When monoclinic Sr3Cr2TiO9 (C2) is calculated with r²SCAN+U and PBEsol+U, the largest thickness-shear coupling k² is 0.1 %, the max. e31,f (clamped film) is 0.50 C/m2 and the maximum piezoelectric energy-harvesting figure of merit (FOM) is 0.51 GPa.
When ZnIn2Te4 (I-4) is calculated with r²SCAN+rVV10 and r²SCAN, the largest thickness-shear coupling k² is 0.8 %, the max. e31,f (clamped film) is 0.15 C/m2 and the maximum piezoelectric energy-harvesting figure of merit (FOM) is 0.2 GPa.
We ran DFT (r2SCAN) on tetragonal ZnAl2S4 (I-42m) and found that its largest thickness-shear coupling k² is 0.8 %, its max. e31,f (clamped film) is 0.18 C/m2 and its maximum piezoelectric energy-harvesting figure of merit (FOM) is 0.48 GPa.
We ran r²SCAN+rVV10 and r²SCAN on Sr4BiAsO (I4mm) and found that its largest thickness-shear coupling k² is 1.7 %, its max. e31,f (clamped film) is 0.26 C/m2 and its maximum piezoelectric energy-harvesting figure of merit (FOM) is 0.51 GPa.
We ran DFT (r2SCAN) on cubic HfOSe (P213) and found that its largest thickness-shear coupling k² is 1.5 %, its max. e31,f (clamped film) is 0.44 C/m2 and its maximum piezoelectric energy-harvesting figure of merit (FOM) is 1.3 GPa.
When tetragonal Na5Nd4Ge4O16F (I-4) is calculated with DFT (r2SCAN), the largest thickness-shear coupling k² is 0.4 %, the max. e31,f (clamped film) is 0.23 C/m2 and the maximum piezoelectric energy-harvesting figure of merit (FOM) is 0.4 GPa.
When monoclinic Zn2MoO4(SeO3) (P21) is calculated with DFT (r2SCAN), the largest thickness-shear coupling k² is 3.5 %, the max. e31,f (clamped film) is 0.31 C/m2 and the maximum piezoelectric energy-harvesting figure of merit (FOM) is 1.2 GPa.
We ran DFT (r2SCAN) on triclinic Ag2CuPO4 (P1) and found that its largest thickness-shear coupling k² is 10.8 %, its max. e31,f (clamped film) is 0.87 C/m2 and its maximum piezoelectric energy-harvesting figure of merit (FOM) is 7.9 GPa.
We ran r²SCAN+U and HSE06 on monoclinic CaVSi2O7 (C2) and found that its largest thickness-shear coupling k² is 10.2 %, its max. e31,f (clamped film) is 1.31 C/m2 and its maximum piezoelectric energy-harvesting figure of merit (FOM) is 11.4 GPa.
When tetragonal Zn2GeSe4 (I-4) is calculated with DFT (r2SCAN), the largest thickness-shear coupling k² is 0.3 %, the max. e31,f (clamped film) is 0.09 C/m2 and the maximum piezoelectric energy-harvesting figure of merit (FOM) is 0.1 GPa.
When monoclinic BiSnBS4 (P21) is calculated with r²SCAN+rVV10 and r²SCAN, the largest thickness-shear coupling k² is 1.9 %, the max. e31,f (clamped film) is 0.67 C/m2 and the maximum piezoelectric energy-harvesting figure of merit (FOM) is 0.97 GPa.
When orthorhombic SrCa(CO3)2 (Pmc21) is calculated with DFT (r2SCAN), the largest thickness-shear coupling k² is 1.9 %, the max. e31,f (clamped film) is 0.34 C/m2 and the maximum piezoelectric energy-harvesting figure of merit (FOM) is 2.0 GPa.
When MnV4Se8 (F-43m) is calculated with r²SCAN and HSE06, the largest thickness-shear coupling k² is 0.1 %, the max. e31,f (clamped film) is 0.05 C/m2 and the maximum piezoelectric energy-harvesting figure of merit (FOM) is 0.02 GPa.
We ran DFT (r2SCAN) on Ag2BeSiS4 (I-4) and found that its largest thickness-shear coupling k² is 5.3 %, its max. e31,f (clamped film) is 0.36 C/m2 and its maximum piezoelectric energy-harvesting figure of merit (FOM) is 1.8 GPa.
When monoclinic CuCrV4O12 (C2) is calculated with r²SCAN+U and HSE06, the largest thickness-shear coupling k² is 1.2 %, the max. e31,f (clamped film) is 0.27 C/m2 and the maximum piezoelectric energy-harvesting figure of merit (FOM) is 0.95 GPa.
We ran r²SCAN+rVV10 and HSE06 on triclinic VP2S6 (P1) and found that its largest thickness-shear coupling k² is 1.1 %, its max. e31,f (clamped film) is 0.31 C/m2 and its maximum piezoelectric energy-harvesting figure of merit (FOM) is 0.62 GPa.